Computed values

At the r²SCAN+D3(BJ)-ATM level, Na9Ta2VTe12 (space group P3m1) (remark: doubtful: the cell and its end members may not have kept one structure) shows a mixing energy relative to Na$_{3}$VTe$_{4}$ and Na$_{3}$TaTe$_{4}$ in the I$\bar{4}$3m structure of 0.941 meV/atom.